Simulation summary

Crystal & Space group & Case & Theory & Substitution energy [eV] \\
\hline
hexagonal Pt₃CaB & P6̄m2 & nitrogen-on-boron substitution, 1/6 substitution & GGA-PBEsol & 4.36 \\